Computed values

Task: estimate the GGA-PBEsol result for Ti₂MoAu in #225.
Answer: lowest zone-centre optic mode frequency (negative when imaginary) 160.2 1/cm

Q: What does optPBE-vdW give for Ni₂CuAl in #47?
A: The lowest zone-centre optic mode frequency (negative when imaginary) is 163.2 1/cm.